Computed values

Formula & Space group & Theory & Remark & Ordinary low-field Hall coefficient R$_H$ at 295 K (negative for electrons) [×10⁻¹⁰ m³/C] & Phonon-limited Hall mobility μ$_H$ at 295 K [cm² V⁻¹ s⁻¹] \\
\hline
LiMgPdSn & F-43m & r²SCAN + Boltzmann transport with electron-phonon scattering & this method missed its lab check on Hall coefficients for a constant mean free path & 2.10 & 26 \\